First-principles data

formula	system	theory	energy of mixing from W2MoS3Se3 and W2MoTe3Se3 as such sheets [meV/atom]
W2MoTeS2Se3	2D slab	r²SCAN	9.067